Formula; System; Functional; d(C–H) in the adsorbate [Å]; d(C–Si) in the adsorbate [Å]; Length of the longest Si-H bond within the adsorbed species [Å]
SiH3CH3 adsorbed on Si-terminated IrSi(011) (axes b < a < c) precovered with 2.5 CH2CHCH2 per nm²; supercell area of 1.57 nm²; rev-vdW-DF2; 1.10; 1.88; 1.50